Computed values

Q: What does r2SCAN on HSE06 geometries give for vanadium (V, which isn't a vacancy) on B's site in BN (F-43m) (charge 0, spin 1, about Td symmetry, nucleus: B with 4 N at 1.56 Å, 3.61 Å from the atom with the most spin, mean of 6 alike)?
A: The quadrupole coupling eQVzz/h of ¹¹B is -0.05 MHz and the net spin on the atom (in its Voronoi cell) is 0.000 electrons.